Cd₂Mg₂Te₅Zn in Imm2 / WC / calculated direct gap E_g,dir 1.359 eV
CoFeSi in P3m1, (11-20) biaxial strain, ε = +1% / MGGAC / calculated energy gap 0.00 eV
CO₂ in P4₂/mnm / rVV10 / ΔE (vs. Pnma phase) -4.26 meV per atom
CdCu₇O₈ in P3m1, (0001) biaxial strain, ε = -1.5% / r2SCAN / cell parameter a 3.116 Å / c-axis length 21.99 Å / density 6.152 g/cm3 / mean nearest-neighbour (NN) spacing 1.926 Å / shortest Cd nearest-neighbour distance 2.163 Å / longest center-to-vertex distance in the Cd coordination polyhedron 2.178 Å